{"formula": "HfO2", "sg": "Pca21", "case": "interstitial Mo", "xc": "DD-RSH-CAM", "remark": "a lower state may be missing; less sure for a partly filled d or f shell; this method missed its lab check", "trap level Et − Ev (5+/4+) [eV]": 1.95, "trap depth Ec − Et (5+/4+) [eV]": 5.16, "trap level Et − Ev (4+/3+) [eV]": 2.47, "trap depth Ec − Et (4+/3+) [eV]": 4.64, "trap level Et − Ev (3+/2+) [eV]": 3.73, "trap depth Ec − Et (3+/2+) [eV]": 3.37}
{"formula": "amorphous In-Ga-Zn-O (In:Ga:Zn = 1:1:2)", "case": "O atom (bonded to 2 In, 1 Ga and 1 Zn; 3.33 Å from the defect) at an O vacancy (charge 0; the missing O was bonded to 2 In and 2 Zn; nearest metals Zn at 1.7 Å, In at 1.8 Å, In at 2.5 Å, Zn at 2.6 Å and Zn at 3.5 Å)", "xc": "HSE06 on r2SCAN geometries", "remark": "such values missed their lab check; a learned potential made the glass", "electric quadrupole coupling constant C_Q of the O-17 nucleus [MHz]": 5.02}
{"formula": "alpha-quartz silicon dioxide", "case": "Ga-B pair (Ga_Si–B_Si), charge -1, spin 1/2, about C1 symmetry, nucleus: Si with 4 O at 1.60 to 1.62 Å, 3.56 Å from the atom with the most spin", "xc": "r2SCAN on HSE06 geometries", "N↑ − N↓ in the atom's Voronoi cell [electrons]": 0.001}
{"formula": "InGaZnO4", "sg": "P2/m", "case": "N on O's site, Ga and Zn ordered in rows, charge +1, spin 1, on the O site with 2 Ga and 2 Zn at a mean 1.99 Å, about Cs symmetry, nucleus: Ga with 4 O at 1.87 to 2.19 Å and 1 N at 1.95 Å, 1.95 Å from the atom with the most spin", "xc": "DFT-HSE06", "remark": "this charge is never the stable one; the isotropic part lacks core polarization", "⁶⁹Ga principal hyperfine coupling constant (smallest in magnitude) [MHz]": -83.1, "intermediate-magnitude principal value of the ⁶⁹Ga hyperfine tensor [MHz]": -85.5, "gallium-69 hyperfine parameter along the principal axis of strongest coupling [MHz]": -87.5}